Computed values

Calculations on a Ga atom (bonded to 4 O at 1.85 to 1.95 Å) in a-InGaZnO$_4$ cooled at a rate of 3 × 10¹² K/s (defect-free, melt-quenched sample 7) with LAK on r2SCAN geometries (remark: such values missed their lab check; a learned potential made the glass) yield a ⁷¹Ga quadrupolar coupling constant C_Q of -13.1 MHz.